Calculated properties

- AgSc2AlO5 in P3m1: B3LYP onset of strong absorption (10 per μm) 3.088 eV, reflectance at 589 nm 13.78 %, refractive index at 589 nm 2.180, extinction coefficient at 589 nm 0.037, refractive index at 193 nm 2.262, extinction coefficient at 193 nm 0.351
- ordered Hf<sub>0.75</sub>Zr<sub>0.25</sub>Se<sub>2</sub> in No. 166: r2SCAN+D3(BJ) onset of strong absorption (10 per μm) 1.830 eV, reflectance at 589 nm 45.42 %, refractive index at 589 nm 4.677, extinction coefficient at 589 nm 1.430, refractive index at 193 nm 2.127, extinction coefficient at 193 nm 1.751
- Hg<sub>2</sub>BiSbO<sub>6</sub> in No. 148: PBEsol onset of strong absorption (10 per μm) 2.018 eV, reflectance at 589 nm 32.39 %, refractive index at 589 nm 3.448, refractive index at 193 nm 2.014, extinction coefficient at 193 nm 1.092
- Cu<sub>2</sub>ZnSiTe<sub>4</sub> in No. 42: HSE06 onset of strong absorption (10 per μm) 1.903 eV, reflectance at 589 nm 32.80 %, refractive index at 589 nm 3.532, extinction coefficient at 589 nm 0.696, refractive index at 193 nm 2.050, extinction coefficient at 193 nm 2.287